Computed values

## FeSbTe (P2₁/c), +1.5% strain applied along the [100] axis
DFT-PBEsol results
hole mass (harmonic mean over directions): 0.630 m_e
energy relative to the unstrained cell: 2.705 meV/atom
uniaxial stress, positive in tension: 2.945 GPa

## NpBr₄ (I4₁/amd)
SevenNet-0 (machine-learned potential) results
lowest optical phonon at the zone centre (negative if imaginary): 17.59 cm⁻¹

## Ga4Al3P6As (R3m), +0.5% biaxial strain in the (10-10) plane
DFT-r2SCAN results
volume: 20.8 Å³/atom

## Hf4NbC3N2 (R-3m)
DFT-r2SCAN results
formation energy: -1.48 eV/atom

## Sb₂O₃ (P6₃mc), under 4 GPa
GLLB-SC results
computed smallest direct gap: 1.723 eV
measured: Sb2O3 (orthorhombic, Pccn) at ambient pressure: optical gap = 3.3 eV

## Be₂HgZn₂Se₅ (R3m), +1.5% strain applied along the [112̄0] axis
DFT-PBEsol results
volume: 21.5 Å³/atom

## Y₃LuC₃ (Cc)
RS-DDH+SOC results
computed smallest direct gap: 0.885 eV

## Ni2BiSbO8 (Imm2)
DFT-PBEsol results
volume: 11.0 Å³/atom

## TaIr₈ (I4/mmm)
MACE-MPA-0 (machine-learned potential) results
shear modulus (Hill average): 201.7 GPa
Young's modulus (Hill average): 515.2 GPa
elastic constant C11: 670.3 GPa
elastic constant C12: 206.4 GPa
elastic constant C13: 278.7 GPa
elastic constant C33: 598.6 GPa

## Ag2CoI4 (P-42m), spins parallel
r2SCAN+rVV10 results
computed band gap: 1.34 eV

## Mg₃Cu₄In (I4/mmm)
DFT-r2SCAN results
density: 5.965 g/cm³
mean distance to the nearest neighbour: 2.702 Å
lattice constant a: 4.438 Å
lattice constant c: 12.49 Å
mean distance from the In site to its 8 nearest neighbours: 2.730 Å

## RhTeCl (C2/m), +3.6% shear, axes [001] and [010]
rev-vdW-DF2 results
hole mass (harmonic mean over directions): 1.021 m_e
energy relative to the unstrained cell: 2.848 meV/atom
shear stress: 1.101 GPa